First-principles data

crystal	space group	system	method	remark	result
gaseous SiF(SH)⁻	-	doublet, anion of: fluoro(sulfanyl)silicon	ωB97X-D3(BJ)	-	zero-point vibrational energy (ZPVE) 0.294 eV
Rh(cyclo[CCHCHCHCH]) adsorbed on Si-terminated MnP-type RhSi(011) (axes b < a < c)	-	-	optB88-vdW//rev-vdW-DF2	the same calculation in rev-vdW-DF2 missed its lab check	formation energy, ΔE_form, using solid Rh, CH4 gas and H2 gas as references 5.11 eV
aluminum nitride	-	O–H defect pair (O(N)–H(i)), +1 charge state, S = 1/2, symmetry close to Cs	PBEsol on HSE06 geometries	this charge is never the stable one	net unpaired spin on all aluminum atoms combined 0.10 electrons; net unpaired spin on all hydrogen atoms combined 0.47 electrons; net unpaired spin on all nitrogen atoms combined 0.40 electrons; net unpaired spin on all oxygen atoms combined 0.03 electrons
gaseous TiCl4(AsH3)	-	-	PBE0-D3(BJ)	-	min. d(Ti-Cl) (central atom–ligand) 2.184 angstrom; longest Ti-Cl bond length, centre to ligand 2.200 angstrom; Ti-L bond length (L bound through As) 2.856 angstrom; intrinsic atomic orbital (IAO) charge of the central Ti atom 1.15 e; net Bader charge on the Ti center 2.06 e
bare Cu(111)	-	reaction CHO2* → H* + CO2 at a full inhibitor layer of HCOOH (bound by HCOOH → CHO2* + ½ H2; 6.7 per nm²), 1.48 nm² cell	rev-vdW-DF2//r²SCAN+rVV10	r2SCAN+rVV10 missed its lab check on layers' densities and losses; a higher saddle may lie on the way; other bonds change too	energy barrier to reaction 0.86 eV
cobalt aluminide	Pm-3m	isolated 0.2 nm thick (110) slab, 1 monolayer	r²SCAN on rescaled PBEsol geometries	-	g(EF), electronic density of states per atom at the Fermi level 0.324 states/(eV atom)
a-InGaZnO4 (cooling rate 3 K/ps)	-	O atom (bonded to 2 In and 1 Zn at 1.97 to 2.17 Å), quenched, defect-free, sample ID 1	HSE06 on r²SCAN geometries	such values missed their lab check; a learned potential made the glass	¹⁷O quadrupole coupling C_Q (eQV_zz/h) 4.56 MHz
bare NiSi(010), in the setting Pnma, whose b is the shortest axis	-	O atom (bonded to 2 Si of the surface) of reacted RuO4 (split into O3Ru (on Ni and Si) and O (on Si)), coverage 0.89 per nm²	r²SCAN ΔSCF on r²SCAN+rVV10 geometries	its lab check passed, but had no case like this; the thin slab distorts; the surface is metastable, as it has a lower form; other products may be lower	O 1s core-level binding energy (CLBE, Fermi-level reference, aligned to one measured peak) 530.56 eV
pentatungsten trisilicide	I4/mcm	Si self-interstitial (Si(i))	PBEsol + transition-state theory with r²SCAN vibrations	the same calculation in r2SCAN missed its lab check on diffusion in compounds	base-10 logarithm of the point-defect diffusivity (cm²/s) at 300 °C for migration within the basal plane -13.0
tetragonal (P42/nmc) Hf0.5Zr0.5O2 with Ge on 3.12% of the cation sites	-	stress-free, one quasi-random Zr16Hf15GeO64 cell	DFT (PBEsol)	not checked against measurements	shortest pseudocubic lattice parameter 5.053 angstrom; intermediate pseudocubic lattice parameter 5.055 angstrom; pseudocubic long-axis length 5.168 angstrom
gaseous Ru(O2CH)⁻	-	quintet, anion of: (formato)ruthenium	r²SCAN-D4//ωB97X-D3(BJ)	the triplet is spin-contaminated, so the true gap may differ much	relative electronic energy of the triplet (quintet = 0) 0.44 eV
the reaction Ta(CH3)3Cl2* + AlI3* → Ta(CH3)3Cl* + AlClI3* on Al-terminated Al3Ta(110)	-	-	rev-vdW-DF2	this method puts whole depositions too far uphill; an adsorbed state has a lower form, perhaps behind a barrier; a bond is so stretched that an adsorbate may be little more than its pieces	reaction energy relative to isolated adsorbed species, without coadsorbate interactions -1.24 eV